Simulation summary

HSE06 hybrid DFT predicts that CdHg₂S₃(1 1 0) surface (Cmc2₁, no. 36) (top layer Hg₂S₂, then HgCdS₂, from the bulk band edges) has a VBM depth below vacuum of 5.63 eV.
r2SCAN meta-GGA gives the (011) surface of Li3Ga(BO3)2 (P-1) (ending in Li over LiO2, from the bulk band edges) a VBM depth below vacuum of 6.52 eV.